DFT results

reactant complex of the gas-phase protolysis Ni(tmeda)Cl2 + H2O2 → Ni(tmeda)(OOH)Cl + HCl, triplet; tmeda: tetramethylethylenediamine by ωB97X-D3(BJ) → distance between the Ni and Cl atoms whose bond is broken in the reaction 2.28 angstrom, Mayer bond index of the Ni-Cl bond that the reaction cleaves 0.71, distance between the H and O atoms whose bond is broken in the reaction 0.99 angstrom, Mayer bond index of the H-O bond that the reaction cleaves 0.91, Ni–O distance (bond formed in the reaction) 2.26 angstrom, Ni-O MBO (bond formed on reaction) 0.26